Computed values

4-atom Mn cluster on the Rh(111) surface, before reaction with the surface by RPBE (remark: the same calculation in r2SCAN+rVV10 missed its lab check) -> energy of the heaped or upright form less the flat-lying form 1.67 eV
W_2 cluster on α-cristobalite SiO$_2$(101) (4.9 Si-H/nm²), before reaction with the surface by r2SCAN+rVV10 (remark: this method missed its lab check; rests on an intact structure that is metastable against reacting with the surface) -> energy of the heaped or upright form less the flat-lying form 0.05 eV
Co_5 on OH-covered monoclinic HfO$_2$($\bar{1}$11) (terminal OH: 2.3 nm⁻², bridging OH: 2.3 nm⁻²), before reaction with the surface by DFT-PBEsol (remark: the same calculation in r2SCAN+rVV10 missed its lab check) -> energy of the heaped or upright form less the flat-lying form -0.34 eV
a 3-atom Zn cluster on bare wurtzite ZnO(10-10), unreacted with the surface by r2SCAN+rVV10 (remark: this method missed its lab check; the flat form isn't level) -> energy of the heaped or upright form less the flat-lying form 0.19 eV
a 5-atom Re cluster on bare NiAl(110), unreacted with the surface by r2SCAN+rVV10 (remark: this method missed its lab check; the program warned about an electronic state) -> energy of the heaped or upright form less the flat-lying form -0.27 eV
2-atom Mg cluster on θ-TaN(0001) with a full layer of NH in the sites of the next N, before reaction with the surface by DFT-PBEsol (remark: the same calculation in r2SCAN+rVV10 missed its lab check; an idealized termination) -> energy of the heaped or upright form less the flat-lying form 1.04 eV
Mn_6 on TiN(111):F, with F in all sites of the next N layer, before reaction with the surface by r2SCAN+rVV10 (remark: this method missed its lab check; a larger cell may hold a lower, longer shape; rests on an intact structure that is metastable against reacting with the surface; an idealized termination) -> energy of the heaped or upright form less the flat-lying form -1.15 eV
Pd_6 cluster on the clean TiC(100) surface, before reaction with the surface by RPBE (remark: the same calculation in r2SCAN+rVV10 missed its lab check) -> energy of the heaped or upright form less the flat-lying form 0.21 eV
Sb_6 cluster on the clean ZrN(100) surface, before reaction with the surface by RPBE (remark: the same calculation in r2SCAN+rVV10 missed its lab check; the program warned about an electronic state; the flat form isn't level) -> energy of the heaped or upright form less the flat-lying form -0.22 eV
6-atom In cluster on the Ir(111) surface, before reaction with the surface by r2SCAN+rVV10 (remark: this method missed its lab check; a larger cell may hold a lower, longer shape) -> energy of the heaped or upright form less the flat-lying form 1.13 eV
adsorbed Mg 5-mer on clean rutile-type TiO$_2$(110), before reaction with the surface by rev-vdW-DF2 (remark: the same calculation in r2SCAN+rVV10 missed its lab check; a larger cell may hold a lower, longer shape; the program warned about an electronic state; depends on the slab's thickness) -> energy of the heaped or upright form less the flat-lying form -0.15 eV
a 5-atom Nb cluster on hydroxylated α-Al2O3(0001), with 15.3 bridging OH per nm², unreacted with the surface by DFT-PBEsol (remark: the same calculation in r2SCAN+rVV10 missed its lab check; may include a change of the surface itself; rests on an intact structure that is metastable against reacting with the surface) -> energy of the heaped or upright form less the flat-lying form -2.26 eV
4-atom Mn cluster on clean TiSi$_2$(001) in the C54 structure, before reaction with the surface by DFT-PBEsol (remark: the same calculation in r2SCAN+rVV10 missed its lab check; rests on an intact structure that is metastable against reacting with the surface; its magnetic state differs between methods; the thin slab distorts; the surface is metastable, as it has a lower form) -> energy of the heaped or upright form less the flat-lying form 1.21 eV
4-atom W cluster on clean h-La$_2$O$_3$(0001), before reaction with the surface by rev-vdW-DF2 (remark: the same calculation in r2SCAN+rVV10 missed its lab check) -> energy of the heaped or upright form less the flat-lying form 0.70 eV
Sb_5/1T-SnS$_2$ (monolayer), before reaction with the surface by rev-vdW-DF2 (remark: the same calculation in r2SCAN+rVV10 missed its lab check) -> energy of the heaped or upright form less the flat-lying form -1.39 eV
5-atom Au cluster on the β-Si$_3$N$_4$(10$\bar{1}$0) surface terminated by 4.5 NH$_2$ and 4.5 NH per nm², before reaction with the surface by r2SCAN+rVV10 (remark: this method missed its lab check) -> energy of the heaped or upright form less the flat-lying form 0.22 eV
a 5-atom Zn cluster on Ag(111), unreacted with the surface by RPBE (remark: the same calculation in r2SCAN+rVV10 missed its lab check) -> energy of the heaped or upright form less the flat-lying form 0.06 eV
Zn_3 on fully CH$_3$-terminated Si(111) (one CH$_3$ on each top Si atom), before reaction with the surface by r2SCAN+rVV10 (remark: this method missed its lab check; may include a change of the surface itself) -> energy of the heaped or upright form less the flat-lying form 0.17 eV
a 3-atom Bi cluster on bare RuAl(110), unreacted with the surface by r2SCAN+rVV10 (remark: this method missed its lab check; the program warned about an electronic state; the slab's magnetism may be an artefact; the heaped form may be barely stable, or a saddle) -> energy of the heaped or upright form less the flat-lying form 2.88 eV
a 5-atom Sn cluster on Ru(0001), with a full layer of H in fcc hollows, unreacted with the surface by r2SCAN+rVV10 (remark: this method missed its lab check) -> energy of the heaped or upright form less the flat-lying form 1.57 eV
6-atom Zn cluster on the Mo(110) surface, before reaction with the surface by RPBE (remark: the same calculation in r2SCAN+rVV10 missed its lab check) -> energy of the heaped or upright form less the flat-lying form 0.80 eV
a 3-atom Au cluster on monolayer 1T-PtSe2, unreacted with the surface by rev-vdW-DF2 (remark: the same calculation in r2SCAN+rVV10 missed its lab check) -> energy of the heaped or upright form less the flat-lying form -0.53 eV
a 4-atom Zn cluster on graphene, unreacted with the surface by rev-vdW-DF2 (remark: the same calculation in r2SCAN+rVV10 missed its lab check) -> energy of the heaped or upright form less the flat-lying form -0.31 eV
Au_2 cluster on the clean RuO$_2$(110) surface, before reaction with the surface by DFT-PBEsol (remark: the same calculation in r2SCAN+rVV10 missed its lab check; the slab's magnetism may be an artefact) -> energy of the heaped or upright form less the flat-lying form 1.42 eV